Simulation summary

At the PBE+D3(BJ) level, substitutional germanium on the silicon site in willemite-II silicon nitride (I$\bar{4}$3d, No. 220) (1 in 12) (remark: doubtful: it includes the strain energy of another functional's geometry) shows an energy of substitution of 2.60 eV.
At the PET-OMat-S (machine-learned potential) level, substitutional tin on the aluminum site (next to 8 Al, 3 Nb and 1 Ta) in TaNbAl$_6$ (C2/m, No. 12) (1 in 18) shows an energy of substitution of 1.10 eV.
At the MACE-MPA-0 (machine-learned potential) level, Sb substituting for Pb in rock-salt PbSe (Fm-3m) (1 in 16) shows an energy of substitution of 0.91 eV.
At the DFT-r2SCAN level, substitutional zinc on the nickel site in PtNiSi$_2$ (Pmn2$_1$, No. 31) (1 in 8) (remark: doubtful: it includes the strain energy of another functional's geometry) shows an energy of substitution of 1.96 eV.
According to DFT-PBE, Si substituting for In in ScInN2 (P4/mmm) (1 in 8) (remark: doubtful: it includes the strain energy of another functional's geometry) has an energy of substitution of -1.04 eV.
At the DFT-PBE level, substitutional copper on the platinum site in Mg$_3$Pt$_2$Al (Fd$\bar{3}$m, No. 227) (1 in 8) (remark: doubtful: it includes the strain energy of another functional's geometry) shows an energy of substitution of 1.80 eV.
According to SevenNet-l3i5 (machine-learned potential), substitutional arsenic on the phosphorus site in cristobalite-type boron phosphate (I$\bar{4}$, No. 82) (1 in 5) has an energy of substitution of 3.90 eV.
At the DFT-PBE level, substitutional iron on the chromium site in rock-salt chromium monotelluride (1 in 16) shows an energy of substitution of 0.75 eV.
At the r2SCAN+rVV10 level, Sn substituting for Cd in hcp Cd (P63/mmc) (under +2% of biaxial strain in the (0001) plane, 1 in 36) (remark: doubtful: it includes the strain energy of another functional's geometry) shows an energy of substitution of 0.52 eV.
According to PBE+D3, Ge substituting for Ga in chalcopyrite AgGaS2 (I-42d) (1 in 8) (remark: doubtful: it includes the strain energy of another functional's geometry) has an energy of substitution of 1.91 eV.
At the DFT-PBE level, substitutional oxygen on the nitrogen site in gallium nitride (GaN) (Cmc2$_1$, No. 36) (under +1.5% of biaxial strain in the (11-20) plane, 1 in 16) shows an energy of substitution of -0.99 eV.
According to DFT-PBEsol, substitutional antimony on the germanium site in GeSiO$_4$ (I$\bar{4}$, No. 82) (1 in 5) (remark: doubtful) has an energy of substitution of 2.47 eV.
At the rev-vdW-DF2 level, Zr substituting for Sc in Sc2Ge2S5 (P-3m1) (1 in 8) shows an energy of substitution of 1.24 eV.
At the r2SCAN+D3(BJ)-ATM level, Al substituting for Zn in Mg2Zn2SiGeS8 (C2/m) (1 in 4) (remark: doubtful: it includes the strain energy of another functional's geometry) shows an energy of substitution of -1.63 eV.
According to PET-OMat-S (machine-learned potential), Mg substituting for Si (site 1 of 7) in GeSi7 (R3m) (1 in 28) has an energy of substitution of 1.64 eV.
According to DFT-PBEsol, substitutional vanadium on the iron site in FeAu$_7$ (I4/mmm, No. 139) (1 in 4) has an energy of substitution of -0.32 eV.